Computed values

compound; symmetry; case; method; remark; result
La3YO; Pm-3m; under 1.5 GPa; MACE-MPA-0 (machine-learned potential); -; atomic volume 27 Å³ per atom
GaNbO4; F-43m; under uniaxial strain of +0.75% in the [110] direction; r²SCANh; -; calculated minimum direct energy gap 6.416 eV
HfSnPtS6; P3m1; -; DFT-LDA; -; hole eff. mass (directional harmonic avg.) 1.300 m₀
ordered BeHg0.5Zn0.5Te2; P3m1; -; GGA-PBEsol; without LO-TO splitting; top zone-centre optical mode 481 cm-1
HgMg5S3Se3; P3m1; -; SCAN; -; atomic volume 25 Å³ per atom
MnS2; R-3m; (0001) plane strained biaxially by +2.4%; PBEsol+DMFT; -; "largest long-lived d-shell local moment in the paramagnetic state 3.216 μB; largest instantaneous d-shell moment m_inst 3.443 μB"
ordered Cd0.6Zn0.4Se0.6S0.2Te0.2; Cm; under uniaxial strain of +1% in the [010] direction; GGA-PBEsol; -; wavenumber of the lowest-lying optical phonon at the Brillouin zone centre (negative if imaginary) 31.88 cm-1
YHfAu4; P4/mmm; -; r²SCAN; -; atomic volume 19 Å³ per atom